BaCuP [P63/mmc, #194], at the r2SCAN equilibrium geometry by LAK + Boltzmann transport with a constant mean free path (remark: the same calculation in r2SCAN missed its lab check; the mean Hall coefficient's sign depends on the scattering that is assumed; so anisotropic that a polycrystal's value can lie far from the mean) → ordinary weak-field Hall coefficient at 295 K (negative if electron-like) (field along a) -69.4 ×10⁻¹⁰ m³/C, ordinary weak-field Hall coefficient at 295 K (negative if electron-like) (field along c) 47.7 ×10⁻¹⁰ m³/C, ordinary weak-field Hall coefficient at 295 K (negative if electron-like) (averaged over directions) -30.3 ×10⁻¹⁰ m³/C
Mg5Ga2 [Ibam, #72], at the r2SCAN equilibrium geometry, lattice constants ordered c < a < b by r²SCAN + SOC + Boltzmann transport with a constant mean free path (remark: the same calculation in r2SCAN missed its lab check; the mean Hall coefficient's sign depends on the scattering that is assumed) → ordinary weak-field Hall coefficient at 295 K (negative if electron-like) (field along a) -0.685 ×10⁻¹⁰ m³/C, ordinary weak-field Hall coefficient at 295 K (negative if electron-like) (field along b) -0.807 ×10⁻¹⁰ m³/C, ordinary weak-field Hall coefficient at 295 K (negative if electron-like) (field along c) 0.873 ×10⁻¹⁰ m³/C, ordinary weak-field Hall coefficient at 295 K (negative if electron-like) (averaged over directions) -0.206 ×10⁻¹⁰ m³/C
PtSbSe [P213, #198], at the r2SCAN equilibrium geometry by PBEsol + Boltzmann transport with a constant relaxation time (remark: the same calculation in r2SCAN missed its lab check on Hall coefficients for a constant mean free path; the mean Hall coefficient's sign depends on the scattering that is assumed) → ordinary weak-field Hall coefficient at 295 K (negative if electron-like) -4.63 ×10⁻¹⁰ m³/C
Lu2Au [Pnma, #62], r2SCAN-optimized geometry with lattice parameters b < a < c by PBEsol + Boltzmann transport with a constant mean free path (remark: the same calculation in r2SCAN missed its lab check; the mean Hall coefficient's sign depends on the scattering that is assumed) → ordinary weak-field Hall coefficient at 295 K (negative if electron-like) (field along a) 10.2 ×10⁻¹⁰ m³/C, ordinary weak-field Hall coefficient at 295 K (negative if electron-like) (field along b) -11.3 ×10⁻¹⁰ m³/C, ordinary weak-field Hall coefficient at 295 K (negative if electron-like) (field along c) 8.25 ×10⁻¹⁰ m³/C, ordinary weak-field Hall coefficient at 295 K (negative if electron-like) (averaged over directions) 2.40 ×10⁻¹⁰ m³/C
LiAu3Sn4 [P63mc], r2SCAN structure by HSE06 + Boltzmann transport with a constant relaxation time (remark: the same calculation in r2SCAN missed its lab check on Hall coefficients for a constant mean free path; so anisotropic that a polycrystal's value can lie far from the mean) → ordinary weak-field Hall coefficient at 295 K (negative if electron-like) (field along a) 2.76 ×10⁻¹⁰ m³/C, ordinary weak-field Hall coefficient at 295 K (negative if electron-like) (field along c) 5.70 ×10⁻¹⁰ m³/C, ordinary weak-field Hall coefficient at 295 K (negative if electron-like) (averaged over directions) 3.74 ×10⁻¹⁰ m³/C
ScCd7 [Cmcm], r2SCAN structure, axes a < c < b by HSE06 + Boltzmann transport with a constant relaxation time (remark: the same calculation in r2SCAN missed its lab check on Hall coefficients for a constant mean free path; the mean Hall coefficient's sign depends on the scattering that is assumed) → ordinary weak-field Hall coefficient at 295 K (negative if electron-like) (field along a) -1.98 ×10⁻¹⁰ m³/C, ordinary weak-field Hall coefficient at 295 K (negative if electron-like) (field along b) -2.71 ×10⁻¹⁰ m³/C, ordinary weak-field Hall coefficient at 295 K (negative if electron-like) (field along c) -3.46 ×10⁻¹⁰ m³/C, ordinary weak-field Hall coefficient at 295 K (negative if electron-like) (averaged over directions) -2.72 ×10⁻¹⁰ m³/C
ScFeB4 [Pbam, #55], at the r2SCAN equilibrium geometry, lattice constants ordered c < a < b by r²SCAN + Boltzmann transport with a constant mean free path (remark: this method missed its lab check; a component's sign depends on the scattering that is assumed) → ordinary weak-field Hall coefficient at 295 K (negative if electron-like) (field along a) -3.21 ×10⁻¹⁰ m³/C, ordinary weak-field Hall coefficient at 295 K (negative if electron-like) (field along b) -0.519 ×10⁻¹⁰ m³/C, ordinary weak-field Hall coefficient at 295 K (negative if electron-like) (field along c) -5.77 ×10⁻¹⁰ m³/C, ordinary weak-field Hall coefficient at 295 K (negative if electron-like) (averaged over directions) -3.17 ×10⁻¹⁰ m³/C
Ca5Hg3 [I4/mcm], r2SCAN structure by HSE06 + Boltzmann transport with a constant mean free path (remark: the same calculation in r2SCAN missed its lab check) → ordinary weak-field Hall coefficient at 295 K (negative if electron-like) (field along a) -3.54 ×10⁻¹⁰ m³/C, ordinary weak-field Hall coefficient at 295 K (negative if electron-like) (field along c) -3.02 ×10⁻¹⁰ m³/C, ordinary weak-field Hall coefficient at 295 K (negative if electron-like) (averaged over directions) -3.37 ×10⁻¹⁰ m³/C
WBe12 [I4/mmm, #139], at the r2SCAN equilibrium geometry by r²SCAN + Boltzmann transport with a constant relaxation time (remark: this method missed its lab check on Hall coefficients for a constant mean free path; a component's sign depends on the scattering that is assumed) → ordinary weak-field Hall coefficient at 295 K (negative if electron-like) (field along a) 3.10 ×10⁻¹⁰ m³/C, ordinary weak-field Hall coefficient at 295 K (negative if electron-like) (field along c) 11.0 ×10⁻¹⁰ m³/C, ordinary weak-field Hall coefficient at 295 K (negative if electron-like) (averaged over directions) 5.72 ×10⁻¹⁰ m³/C
marcasite-type CoAs2, at the r2SCAN equilibrium geometry, lattice constants ordered c < a < b by r²SCAN + Boltzmann transport with a constant relaxation time (remark: this method missed its lab check on Hall coefficients for a constant mean free path; a component's sign depends on the scattering that is assumed; so anisotropic that a polycrystal's value can lie far from the mean) → ordinary weak-field Hall coefficient at 295 K (negative if electron-like) (field along a) -1.95 ×10⁻¹⁰ m³/C, ordinary weak-field Hall coefficient at 295 K (negative if electron-like) (field along b) -1.92 ×10⁻¹⁰ m³/C, ordinary weak-field Hall coefficient at 295 K (negative if electron-like) (field along c) -4.07 ×10⁻¹⁰ m³/C, ordinary weak-field Hall coefficient at 295 K (negative if electron-like) (averaged over directions) -2.65 ×10⁻¹⁰ m³/C
HgIn [R-3m, #166], at the r2SCAN equilibrium geometry by PBEsol + Boltzmann transport with a constant relaxation time (remark: the same calculation in r2SCAN missed its lab check on Hall coefficients for a constant mean free path) → ordinary weak-field Hall coefficient at 295 K (negative if electron-like) (field along a) -0.514 ×10⁻¹⁰ m³/C, ordinary weak-field Hall coefficient at 295 K (negative if electron-like) (field along c) -0.385 ×10⁻¹⁰ m³/C, ordinary weak-field Hall coefficient at 295 K (negative if electron-like) (averaged over directions) -0.471 ×10⁻¹⁰ m³/C
Y2Cu2In [P4/mbm, #127], at the r2SCAN equilibrium geometry by PBEsol + Boltzmann transport with a constant mean free path (remark: the same calculation in r2SCAN missed its lab check) → ordinary weak-field Hall coefficient at 295 K (negative if electron-like) (field along a) 0.298 ×10⁻¹⁰ m³/C, ordinary weak-field Hall coefficient at 295 K (negative if electron-like) (field along c) 2.11 ×10⁻¹⁰ m³/C, ordinary weak-field Hall coefficient at 295 K (negative if electron-like) (averaged over directions) 0.901 ×10⁻¹⁰ m³/C
Pd5AgP [P4/mmm, #123] by r²SCAN + Boltzmann transport with electron-phonon scattering (remark: this method missed its lab check on Hall coefficients for a constant mean free path) → ordinary weak-field Hall coefficient at 295 K (negative if electron-like) (field along a) -1.63 ×10⁻¹⁰ m³/C, ordinary weak-field Hall coefficient at 295 K (negative if electron-like) (field along c) -0.741 ×10⁻¹⁰ m³/C, ordinary weak-field Hall coefficient at 295 K (negative if electron-like) (averaged over directions) -1.33 ×10⁻¹⁰ m³/C, phonon-limited Hall mobility at 295 K (from the means over directions) 14 cm²/(V s)
LaOs2B2 [Fddd], r2SCAN structure, axes a < b < c by r²SCAN + Boltzmann transport with a constant mean free path (remark: this method missed its lab check; the mean Hall coefficient's sign depends on the scattering that is assumed; the bands' parts of the mean Hall coefficient nearly cancel, so unequal scattering could change even its sign; so anisotropic that a polycrystal's value can lie far from the mean) → ordinary weak-field Hall coefficient at 295 K (negative if electron-like) (field along a) -1.31 ×10⁻¹⁰ m³/C, ordinary weak-field Hall coefficient at 295 K (negative if electron-like) (field along b) 1.19 ×10⁻¹⁰ m³/C, ordinary weak-field Hall coefficient at 295 K (negative if electron-like) (field along c) 3.27 ×10⁻¹⁰ m³/C, ordinary weak-field Hall coefficient at 295 K (negative if electron-like) (averaged over directions) 1.05 ×10⁻¹⁰ m³/C
Y2B3C2 [Cmmm, #65], geometry optimized at the r²SCAN level, axis convention a < c < b by r²SCAN + Boltzmann transport with a constant relaxation time (remark: this method missed its lab check on Hall coefficients for a constant mean free path; a component's sign depends on the scattering that is assumed) → ordinary weak-field Hall coefficient at 295 K (negative if electron-like) (field along a) 0.618 ×10⁻¹⁰ m³/C, ordinary weak-field Hall coefficient at 295 K (negative if electron-like) (field along b) -0.732 ×10⁻¹⁰ m³/C, ordinary weak-field Hall coefficient at 295 K (negative if electron-like) (field along c) 4.63 ×10⁻¹⁰ m³/C, ordinary weak-field Hall coefficient at 295 K (negative if electron-like) (averaged over directions) 1.51 ×10⁻¹⁰ m³/C
YCuP2 [P4/nmm, #129], at the r2SCAN equilibrium geometry by LAK + Boltzmann transport with a constant mean free path (remark: the same calculation in r2SCAN missed its lab check; the mean Hall coefficient's sign depends on the scattering that is assumed; so anisotropic that a polycrystal's value can lie far from the mean; numerically unsure, as it hardly conducts in one direction) → ordinary weak-field Hall coefficient at 295 K (negative if electron-like) (field along a) 1.29 ×10⁻¹⁰ m³/C, ordinary weak-field Hall coefficient at 295 K (negative if electron-like) (field along c) 2.08 ×10⁻¹⁰ m³/C, ordinary weak-field Hall coefficient at 295 K (negative if electron-like) (averaged over directions) 1.55 ×10⁻¹⁰ m³/C
SrIn2 [P63/mmc, #194], at the r2SCAN equilibrium geometry by PBEsol + Boltzmann transport with a constant relaxation time (remark: the same calculation in r2SCAN missed its lab check on Hall coefficients for a constant mean free path; the mean Hall coefficient's sign depends on the scattering that is assumed; may not be converged; so anisotropic that a polycrystal's value can lie far from the mean) → ordinary weak-field Hall coefficient at 295 K (negative if electron-like) (field along a) 6.02 ×10⁻¹⁰ m³/C, ordinary weak-field Hall coefficient at 295 K (negative if electron-like) (field along c) -26.7 ×10⁻¹⁰ m³/C, ordinary weak-field Hall coefficient at 295 K (negative if electron-like) (averaged over directions) -4.89 ×10⁻¹⁰ m³/C
Sr2Pb3 [P4/mbm, #127], at the r2SCAN equilibrium geometry by HSE06 + Boltzmann transport with a constant relaxation time (remark: the same calculation in r2SCAN missed its lab check on Hall coefficients for a constant mean free path) → ordinary weak-field Hall coefficient at 295 K (negative if electron-like) (field along a) 0.285 ×10⁻¹⁰ m³/C, ordinary weak-field Hall coefficient at 295 K (negative if electron-like) (field along c) 10.8 ×10⁻¹⁰ m³/C, ordinary weak-field Hall coefficient at 295 K (negative if electron-like) (averaged over directions) 3.80 ×10⁻¹⁰ m³/C
Rh3Tl2S2 [R-3m, #166], at the r2SCAN equilibrium geometry by r²SCAN + Boltzmann transport with a constant mean free path (remark: this method missed its lab check) → ordinary weak-field Hall coefficient at 295 K (negative if electron-like) (field along a) 4.44 ×10⁻¹⁰ m³/C, ordinary weak-field Hall coefficient at 295 K (negative if electron-like) (field along c) 7.79 ×10⁻¹⁰ m³/C, ordinary weak-field Hall coefficient at 295 K (negative if electron-like) (averaged over directions) 5.56 ×10⁻¹⁰ m³/C
Y5Ni2Bi [I4/mcm, #140], at the r2SCAN equilibrium geometry by r²SCAN + Boltzmann transport with a constant relaxation time (remark: this method missed its lab check on Hall coefficients for a constant mean free path) → ordinary weak-field Hall coefficient at 295 K (negative if electron-like) (field along a) 9.26 ×10⁻¹⁰ m³/C, ordinary weak-field Hall coefficient at 295 K (negative if electron-like) (field along c) -7.36 ×10⁻¹⁰ m³/C, ordinary weak-field Hall coefficient at 295 K (negative if electron-like) (averaged over directions) 3.72 ×10⁻¹⁰ m³/C
La2MgCu2 [P4/mbm, #127], at the r2SCAN equilibrium geometry by r²SCAN + Boltzmann transport with a constant mean free path (remark: this method missed its lab check) → ordinary weak-field Hall coefficient at 295 K (negative if electron-like) (field along a) -1.09 ×10⁻¹⁰ m³/C, ordinary weak-field Hall coefficient at 295 K (negative if electron-like) (field along c) -3.00 ×10⁻¹⁰ m³/C, ordinary weak-field Hall coefficient at 295 K (negative if electron-like) (averaged over directions) -1.73 ×10⁻¹⁰ m³/C
Fe3Al2Si4 [Cmcm], r2SCAN structure, axes a < c < b by r²SCAN + Boltzmann transport with a constant mean free path (remark: this method missed its lab check; so anisotropic that a polycrystal's value can lie far from the mean; numerically unsure, as it hardly conducts in one direction) → ordinary weak-field Hall coefficient at 295 K (negative if electron-like) (field along a) 72.5 ×10⁻¹⁰ m³/C, ordinary weak-field Hall coefficient at 295 K (negative if electron-like) (field along b) 4.35 ×10⁻¹⁰ m³/C, ordinary weak-field Hall coefficient at 295 K (negative if electron-like) (field along c) 6.00 ×10⁻¹⁰ m³/C, ordinary weak-field Hall coefficient at 295 K (negative if electron-like) (averaged over directions) 27.6 ×10⁻¹⁰ m³/C
LiRh3 [Imm2, #44], geometry optimized at the r²SCAN level, axis convention a < c < b by LAK + Boltzmann transport with a constant relaxation time (remark: the same calculation in r2SCAN missed its lab check on Hall coefficients for a constant mean free path; so anisotropic that a polycrystal's value can lie far from the mean) → ordinary weak-field Hall coefficient at 295 K (negative if electron-like) (field along a) 0.454 ×10⁻¹⁰ m³/C, ordinary weak-field Hall coefficient at 295 K (negative if electron-like) (field along b) 0.917 ×10⁻¹⁰ m³/C, ordinary weak-field Hall coefficient at 295 K (negative if electron-like) (field along c) 1.13 ×10⁻¹⁰ m³/C, ordinary weak-field Hall coefficient at 295 K (negative if electron-like) (averaged over directions) 0.834 ×10⁻¹⁰ m³/C
Ca2MgPd2 [Immm, #71], crystal structure from r²SCAN, cell edges a, b, c in order of increasing length by r²SCAN + SOC + Boltzmann transport with a constant relaxation time (remark: the same calculation in r2SCAN missed its lab check on Hall coefficients for a constant mean free path; the mean Hall coefficient's sign depends on the scattering that is assumed) → ordinary weak-field Hall coefficient at 295 K (negative if electron-like) (field along a) 0.052 ×10⁻¹⁰ m³/C, ordinary weak-field Hall coefficient at 295 K (negative if electron-like) (field along b) -0.712 ×10⁻¹⁰ m³/C, ordinary weak-field Hall coefficient at 295 K (negative if electron-like) (field along c) 0.058 ×10⁻¹⁰ m³/C, ordinary weak-field Hall coefficient at 295 K (negative if electron-like) (averaged over directions) -0.201 ×10⁻¹⁰ m³/C
Hf5CuPb3 [P63/mcm, #193], at the r2SCAN equilibrium geometry by LAK + Boltzmann transport with a constant mean free path (remark: the same calculation in r2SCAN missed its lab check; a component's sign depends on the scattering that is assumed; may not be converged; so anisotropic that a polycrystal's value can lie far from the mean) → ordinary weak-field Hall coefficient at 295 K (negative if electron-like) (field along a) -1.67 ×10⁻¹⁰ m³/C, ordinary weak-field Hall coefficient at 295 K (negative if electron-like) (field along c) -2.69 ×10⁻¹⁰ m³/C, ordinary weak-field Hall coefficient at 295 K (negative if electron-like) (averaged over directions) -2.00 ×10⁻¹⁰ m³/C
SrRh6As4 [P-6m2, #187], at the r2SCAN equilibrium geometry by PBEsol + Boltzmann transport with a constant mean free path (remark: the same calculation in r2SCAN missed its lab check; a component's sign depends on the scattering that is assumed) → ordinary weak-field Hall coefficient at 295 K (negative if electron-like) (field along a) -1.25 ×10⁻¹⁰ m³/C, ordinary weak-field Hall coefficient at 295 K (negative if electron-like) (field along c) -0.600 ×10⁻¹⁰ m³/C, ordinary weak-field Hall coefficient at 295 K (negative if electron-like) (averaged over directions) -1.03 ×10⁻¹⁰ m³/C
LiPdH [P4/mmm, #123], at the r2SCAN equilibrium geometry by r²SCAN + SOC + Boltzmann transport with a constant mean free path (remark: the same calculation in r2SCAN missed its lab check; a component's sign depends on the scattering that is assumed) → ordinary weak-field Hall coefficient at 295 K (negative if electron-like) (field along a) -3.11 ×10⁻¹⁰ m³/C, ordinary weak-field Hall coefficient at 295 K (negative if electron-like) (field along c) 3.34 ×10⁻¹⁰ m³/C, ordinary weak-field Hall coefficient at 295 K (negative if electron-like) (averaged over directions) -0.963 ×10⁻¹⁰ m³/C
Lu4Rh7Ge6 [Im-3m, #229], at the r2SCAN equilibrium geometry by r²SCAN + SOC + Boltzmann transport with a constant mean free path (remark: the same calculation in r2SCAN missed its lab check; the mean Hall coefficient's sign depends on the scattering that is assumed) → ordinary weak-field Hall coefficient at 295 K (negative if electron-like) 3.53 ×10⁻¹⁰ m³/C
Lu4NiGa12 [Im-3m, #229], at the r2SCAN equilibrium geometry by HSE06 + Boltzmann transport with a constant mean free path (remark: the same calculation in r2SCAN missed its lab check; the mean Hall coefficient's sign depends on the scattering that is assumed) → ordinary weak-field Hall coefficient at 295 K (negative if electron-like) -0.466 ×10⁻¹⁰ m³/C
LaIrP [I41md, #109], at the r2SCAN equilibrium geometry by r²SCAN + Boltzmann transport with a constant mean free path (remark: this method missed its lab check; a component's sign depends on the scattering that is assumed) → ordinary weak-field Hall coefficient at 295 K (negative if electron-like) (field along a) 2.65 ×10⁻¹⁰ m³/C, ordinary weak-field Hall coefficient at 295 K (negative if electron-like) (field along c) 1.02 ×10⁻¹⁰ m³/C, ordinary weak-field Hall coefficient at 295 K (negative if electron-like) (averaged over directions) 2.10 ×10⁻¹⁰ m³/C
HfOsP [P-62m, #189], at the r2SCAN equilibrium geometry by r²SCAN + Boltzmann transport with a constant relaxation time (remark: this method missed its lab check on Hall coefficients for a constant mean free path; a component's sign depends on the scattering that is assumed; so anisotropic that a polycrystal's value can lie far from the mean) → ordinary weak-field Hall coefficient at 295 K (negative if electron-like) (field along a) -0.445 ×10⁻¹⁰ m³/C, ordinary weak-field Hall coefficient at 295 K (negative if electron-like) (field along c) 15.2 ×10⁻¹⁰ m³/C, ordinary weak-field Hall coefficient at 295 K (negative if electron-like) (averaged over directions) 4.76 ×10⁻¹⁰ m³/C
B2 LuMg, at the r2SCAN equilibrium geometry by r²SCAN + Boltzmann transport with a constant relaxation time (remark: this method missed its lab check on Hall coefficients for a constant mean free path; the mean Hall coefficient's sign depends on the scattering that is assumed) → ordinary weak-field Hall coefficient at 295 K (negative if electron-like) -0.754 ×10⁻¹⁰ m³/C